Calculated properties

Q: What does r²SCAN give for a CaHf₄N₅(0001) slab (R3̄m, no. 166)?
A: The work function φ is 3.37 eV.

Task: estimate the r²SCAN result for LiCN (Pnma).
Answer: modulus of rigidity (G) 4 GPa and modulus of elasticity in tension 11 GPa

Q: What does RPBE give for the (001) surface of Bi2OSe2 (P4/nmm)?
A: The E_ads(H) from RPBE is 1.24 eV.

Q: What does r2SCAN+rVV10 give for (H₃O)₄AgHfF₁₂ (P1̄, no. 2) (remark: the magnetic order is undecided)?
A: The maximum local magnetic moment is 0.39 μ_B, the Js is 0.04 T and the FM stabilisation energy against the most favourable competing order is 0.0 meV per magnetic atom.

Q: What does r²SCAN give for CoSn (P6/mmm)?
A: The modulus of rigidity (G) is 65 GPa and the modulus of elasticity in tension is 163 GPa.

Q: What does r2SCAN+D4 give for terbium monobromide (R3̄m, no. 166)?
A: The crystal density is 6.43 g/cc and the energy above the convex hull of competing phases is 12 meV atom⁻¹.

Q: What does the study of adsorption in HSE06+D4 (starting from r2SCAN's structures) give for an YHfAs₂(101̄4) slab (R3̄m, no. 166)?
A: The H* adsorption energy ΔE_ads (hybrid DFT, HSE06+D4) is 0.00 eV, the S* adsorption energy ΔE_ads (hybrid DFT, HSE06+D4) is -0.78 eV and the HSE06-D4 adsorption energy of H relative to that of S is 0.78 eV.

Task: estimate the r²SCAN result for AgTaWO₆ (R3, no. 146).
Answer: r2SCAN electronic dielectric constant 5.92

Task: estimate the HSE06 result for LaMnSbO6 (P312).
Answer: ΔEf -2.21 eV atom⁻¹

Task: estimate the r²SCAN result for Ca₄Ta₆O₁₉ (I23, no. 197).
Answer: r2SCAN electronic dielectric constant 4.08

Task: estimate the r2SCAN+rVV10 result for CaCu (Pnma, no. 62).
Answer: net magnetic moment μ 0.00 μB/atom

Q: What does r2SCAN+rVV10 give for BaAg₂GeS₄ (I4̄2m, no. 121)?
A: The ΔEf is -0.94 eV atom⁻¹.

Q: What does r2SCAN+rVV10 give for a La₆Ge₂SbTe₃(100) slab (C2/m, no. 12)?
A: The surface energy σ is 0.67 J m-2.

Task: estimate the the study of doping limits (r2SCAN, against HSE06's band edges) result for BeAl₂SiN₄ (I4̄2m, no. 121).
Answer: n-type doping limit (E_CBM − EF) 0.22 eV, p-type doping limit above the VBM 2.49 eV and larger of the n-type and p-type doping limits 2.49 eV

Q: What does r2SCAN+rVV10 give for a TlBrF(010) slab (Pm, no. 6) (remark: may be polar)?
A: The surface energy σ is 0.47 J m-2.

Task: estimate the r²SCAN result for a Fe₂Pt₃(051) slab (Fdd2, no. 43).
Answer: surface energy σ 1.84 J m-2